First-principles data

Formula, System, Functional, Remark, Result
NH2 adsorbed on bare RuO2(110), "coverage 0.85 per nm², intact", RPBE, the slab's magnetism is unchecked, closest bonding distance of adsorbate N to surface Ru 1.91 angstrom
NH2 adsorbed on Ru(0001) with a precoverage of 5.9 C2H5 nm⁻², lateral cell area: 1.02 nm², rev-vdW-DF2, -, "shortest interfacial N–Ru bond, adsorbate N to surface Ru 2.09 angstrom; intramolecular N–H bond length of the adsorbed species 1.02 angstrom"